When Sc2HfInC in P4/mmm (+1% uniaxial strain along [110]) is calculated with TASK, the near-Fermi-level density of states (DOS, window half-width ≈ 0.2 eV) is 0.360 states/eV per atom.
We ran DFT (PBEsol) on HfZrGa in P4/nmm and found that its near-Fermi-level density of states (DOS, window half-width ≈ 0.2 eV) is 0.930 states/eV per atom, its Voigt–Reuss–Hill shear modulus is 46.76 GPa, its Hill-averaged Young's modulus is 123.4 GPa, its elastic modulus C$_{11}$ is 142.9 GPa, its elastic modulus C$_{12}$ is 102.1 GPa and its elastic modulus C$_{13}$ is 77.01 GPa.
When ErPdBi in F-43m is calculated with DFT (PBEsol), the near-Fermi-level density of states (DOS, window half-width ≈ 0.2 eV) is 2.849 states/eV per atom, the mean Fermi velocity ⟨v$_F$⟩ is 0.715 10⁵ m/s, the degree of spin polarisation around E$_F$ is -90.67 % and the max. atomic spin moment m$_s$ is 2.598 μ_B.
We ran SG4 on CoRuTa$_4$ in I422 and found that its near-Fermi-level density of states (DOS, window half-width ≈ 0.2 eV) is 0.924 states/eV per atom.